Task: estimate the DFT (PBEsol) result for BaCaSiS4 in P21/m, no. 11.
Answer: effective mass of electrons 0.74 mₑ

Q: What does rVV10 give for TaVMoS6 in P3m1, no. 156?
A: The bulk elastic modulus is 54 GPa.

Q: What does r²SCAN+D3(BJ) give for Y2In2S in R-3m, no. 166?
A: The average volume per atom is 26.1 Å^3/atom.

Q: What does DFT (r2SCAN) give for Ti6CO2 in P-31m, no. 162 (remark: doubtful)?
A: The basal-plane ρe-ph at 300 K is 127.7 micro-ohm cm, the phonon-induced electrical resistivity in the c direction at 300 K is 121.4 micro-ohm cm, the total EPC strength λ is 0.995 and the electron mean free path λ (300 K) is 1.329 nm.

Task: estimate the DFT (r2SCAN) result for SrZnWO5 in C2/c, no. 15.
Answer: lowest optical-branch frequency at the BZ center (negative for an imaginary mode) -136.2 cm^-1

Q: What does DFT (PBEsol) give for RhPtGe in F-43m?
A: The lowest optical-branch frequency at the BZ center (negative for an imaginary mode) is 186.8 cm^-1.

Q: What does hybrid DFT (HSE06) give for In2GaAl2Sb5 in R3m, no. 160 (at 1 GPa)?
A: The calculated energy band gap is 0.61 eV.

Task: estimate the DFT (PBEsol) result for Cd2MgSe3 in Imm2, no. 44 (remark: without LO-TO splitting).
Answer: highest phonon wavenumber at q = 0 (without LO–TO splitting) 277 cm^-1